Simulation summary

We ran r2SCAN meta-GGA on AgP3Se6 in C2 and found that its index of refraction (polarization at polar angle 1° from z, azimuth 0° from x) is 2.526, its nb is 3.403 and its index of refraction (polarization at polar angle 89° from z, azimuth 180° from x) is 3.504.